Calculated properties

Compound & Space group & Case & Method & Remark & Result \\
\hline
IrGe$_{4}$ & No. 152 & gold on the iridium site, 1/6 substitution & r²SCAN & - & density of states within about 0.4 eV of the Fermi level 0.197 states/eV per atom \\
LaFe2PN & Cmcm & - & HSE & - & density of states within about 0.4 eV of the Fermi level 0.367 states/eV per atom \\
HfTi3Al2C2 & P3m1 & Mg substituting for Ti (site 3 of 3), 1 in 12 & MS1 & - & density of states within about 0.4 eV of the Fermi level 0.406 states/eV per atom \\
VTaC$_{2}$ & No. 143 & niobium on the tantalum site (site 3 of 3), 1/9 substitution & HSE12s+SOC & - & density of states within about 0.4 eV of the Fermi level 0.357 states/eV per atom \\
TiNbNi2 & Imma & - & HSE & - & density of states within about 0.4 eV of the Fermi level 0.441 states/eV per atom; energy of mixing from TiNi and NbNi in the P4/nmm structure -52.03 meV/atom \\
ZrPtSe$_{2}$Te$_{2}$ & No. 164 & neutral tellurium self-interstitial, simulation box of 24 atoms & HISS & - & density of states within about 0.4 eV of the Fermi level 0.263 states/eV per atom \\
PtPdNi2 & P4mm & Au substituting for Ni (next to 8 Ni and 4 Pt), 1 in 16 & GGA-PBEsol & - & density of states within about 0.4 eV of the Fermi level 1.463 states/eV per atom; spin polarisation near the Fermi level -43.60 %; net spin moment of the cell 14.6 μB; largest spin moment on one atom 0.813 μB \\
TiPdZn$_{2}$ & No. 216 & neutral antisite palladium on the zinc sublattice (next to 4 Pd and 4 Zn), simulation box of 32 atoms & HSE03 & - & density of states within about 0.4 eV of the Fermi level 0.477 states/eV per atom \\
V$_{5}$RuGa$_{2}$ & No. 115 & - & BEEF-vdW & - & density of states within about 0.4 eV of the Fermi level 1.051 states/eV per atom \\
Sc$_{7}$P$_{3}$ & No. 186 & neutral scandium self-interstitial, simulation box of 40 atoms & GGA-PBEsol & - & density of states within about 0.4 eV of the Fermi level 0.993 states/eV per atom \\
Pt4Sn & C2/c & neutral Sn vacancy, 30-atom cell & r²SCAN+SOC & - & density of states within about 0.4 eV of the Fermi level 0.642 states/eV per atom \\
SrMg11Ni & C2/m & neutral Ni vacancy, 52-atom cell & GGA-PBEsol & - & density of states within about 0.4 eV of the Fermi level 0.544 states/eV per atom \\
Pt$_{4}$Pd$_{7}$Ni & No. 164 & cobalt on the palladium site (site 3 of 4), 3.57% Co doping & GGA-PBEsol & doubtful & density of states within about 0.4 eV of the Fermi level 1.547 states/eV per atom; net spin moment of the cell 8.664 μB; largest spin moment on one atom 2.079 μB \\
Ba$_{2}$AgCu & No. 2 & - & r²SCAN & - & density of states within about 0.4 eV of the Fermi level 0.713 states/eV per atom \\
La$_{5}$PSe$_{4}$ & No. 139 & neutral phosphorus self-interstitial, simulation box of 30 atoms & r²SCAN+D3(BJ)-ATM & - & density of states within about 0.4 eV of the Fermi level 0.398 states/eV per atom \\
TiNbCo$_{4}$Al$_{2}$ & No. 115 & - & r²SCAN+rVV10+SOC & - & density of states within about 0.4 eV of the Fermi level 0.768 states/eV per atom \\
TiAg$_{2}$Al$_{9}$ & No. 123 & gold on the silver site, 1/8 substitution & DFT-LDA & - & density of states within about 0.4 eV of the Fermi level 0.406 states/eV per atom \\
Si$_{7}$C$_{5}$Ge$_{2}$ & No. 119 & - & r²SCAN & - & density of states within about 0.4 eV of the Fermi level 0.165 states/eV per atom \\
MnRh$_{2}$Ga & No. 123 & aluminum on the gallium site, 1/8 substitution & r²SCAN+rVV10 & - & density of states within about 0.4 eV of the Fermi level 0.473 states/eV per atom; spin polarisation near the Fermi level 44.58 %; net spin moment of the cell 35.53 μB; largest spin moment on one atom 3.925 μB \\
Cu3SbTe3S & Cm & - & GAM & - & density of states within about 0.4 eV of the Fermi level 0.421 states/eV per atom \\
VTa3NbC5 & R3m & - & r²SCAN+SOC & - & density of states within about 0.4 eV of the Fermi level 0.374 states/eV per atom \\
Sc5SbTe4 & I4/m & neutral C interstitial, 30-atom cell & SCAN+rVV10 & - & density of states within about 0.4 eV of the Fermi level 0.568 states/eV per atom \\
Ti$_{2}$MnIr$_{2}$NiAl$_{2}$ & No. 115 & - & GGA-PBEsol & - & density of states within about 0.4 eV of the Fermi level 0.481 states/eV per atom \\
1T-titanium disulfide & - & - & rVV10 & - & density of states within about 0.4 eV of the Fermi level 0.248 states/eV per atom \\